Simulation summary

compound  space group  case  theory  result
Fe1 Nb1 O6 Sr2  P4/mmm, tetragonal  -  HSE06 hybrid DFT  largest spin moment on one atom 4.248 μB
K2CaC2O6  R-3m  -3% biaxial strain in the (0001) plane  DFT-LDA  energy relative to the unstrained cell 11.63 meV/atom; mean in-plane stress, positive in tension -4.631 GPa
Ge2Ga2Te5  P-3m1  -  DFT-LDA  density of states within about 0.2 eV of the Fermi level 0.374 states/eV per atom
Au2 O3  Fdd2, orthorhombic  -  DFT (PBEsol)  hole mass (harmonic mean over directions) 2.055 m_e